First-principles data

formula	system	method	remark	result
clean Si(100)-p(2×2) surface with asymmetric dimers	N atom (in C8H24N4Ta; bonded to 2 C and Ta; one of 3 alike) of reacted Ta(NMe2)5 (split into C6H18N3Ta (on Si) and 2 × C2H6N (on Si)), adsorbed at a surface density of 0.85 × 10¹⁴ per cm²	r2SCAN+rVV10	other products may be lower	length of the shortest nitrogen–carbon bond 1.44 Å; longest N–C bond 1.45 Å; interatomic distance between bonded N and Ta atoms 1.94 Å; Δz above the uppermost heavy atom of the adsorbate-free surface 2.6 Å
amorphous SiO2 with a surface OH density of 4.1 nm⁻²	N atom (in a molecule with no bond to the surface; bonded to 2 C and Si; accepting an H bond from O) of intact adsorbed SiH3(NiPr2), adsorbed at a surface density of 0.69 × 10¹⁴ per cm²	r2SCAN+rVV10	one small patch, and a learned potential made the glass; the surface is metastable, as it has a lower form; at best metastable, as a reacted form is lower	length of the shortest nitrogen–carbon bond 1.49 Å; longest N–C bond 1.50 Å; interatomic distance between bonded N and Si atoms 1.76 Å; d(H···A) of the H-bond accepted from O 1.70 Å; Δz above the uppermost heavy atom of the adsorbate-free surface 1.4 Å
hydroxylated m-HfO2(-111) slab with 2.3 singly coordinated and 2.3 bridge-bonded OH groups per nm² of surface	N atom (in C8H21HfN2O; bonded to 2 C and Hf, and to Hf of the surface) of the adsorbed product of the step O-Hf(NEt2)3* + H2O → O-Hf(NEt2)2(OH)* + HNEt2 (earlier: Hf(NEt2)4 binds at O-H and loses NEt2 as HNEt2), adsorbed at a surface density of 0.76 × 10¹⁴ per cm²	r2SCAN+rVV10	the product may have lower forms	length of the shortest nitrogen–carbon bond 1.49 Å; longest N–C bond 1.50 Å; interatomic distance between bonded N and Hf atoms 2.19 Å; d(N–Hf_surf) 2.46 Å; Δz above the uppermost heavy atom of the adsorbate-free surface 0.8 Å
clean Ru(0001) surface	N atom (bonded to 2 C and Hf, and to Ru of the surface; one of 3 alike) of intact adsorbed Hf(NEtMe)4, adsorbed at a surface density of 0.63 × 10¹⁴ per cm²	r2SCAN+rVV10	-	length of the shortest nitrogen–carbon bond 1.46 Å; longest N–C bond 1.47 Å; interatomic distance between bonded N and Hf atoms 2.17 Å; d(N–Ru_surf) 2.22 Å; Δz above the uppermost heavy atom of the adsorbate-free surface 2.3 Å
clean Mo(110) surface	N atom (bonded to 2 C, and to Mo of the surface) of intact adsorbed pyridine, adsorbed at a surface density of 0.89 × 10¹⁴ per cm²	r2SCAN+rVV10	-	length of the shortest nitrogen–carbon bond 1.38 Å; longest N–C bond 1.41 Å; d(N–Mo_surf) 2.08 Å; Δz above the uppermost heavy atom of the adsorbate-free surface 2.1 Å
InGaZnO4 (amorphous, bare surface)	N atom (bonded to 2 C and Ti, and to Zn of the surface) of intact adsorbed Ti(NMe2)4, adsorbed at a surface density of 0.86 × 10¹⁴ per cm²	r2SCAN+rVV10	one small patch, and a learned potential made the glass; at best metastable, as a reacted form is lower	length of the shortest nitrogen–carbon bond 1.47 Å; longest N–C bond 1.48 Å; interatomic distance between bonded N and Ti atoms 2.11 Å; d(N–Zn_surf) 2.03 Å; Δz above the uppermost heavy atom of the adsorbate-free surface 0.5 Å
β-Si3N4(0001) with 6.0 NH2 and 6.0 NH per nm²	N atom (in C4H11NSi; bonded to 2 C and Si) of the adsorbed product of the step N-SiH2(NEt2)* + H → N-SiH2(NEtCHMe)* + H2 (earlier: SiH2(NEt2)2 binds at N-H and loses NEt2 as HNEt2), coverage 0.67 per nm²	r2SCAN+rVV10	the product may have lower forms	length of the shortest nitrogen–carbon bond 1.40 Å; longest N–C bond 1.46 Å; interatomic distance between bonded N and Si atoms 1.75 Å; Δz above the uppermost heavy atom of the adsorbate-free surface 2.3 Å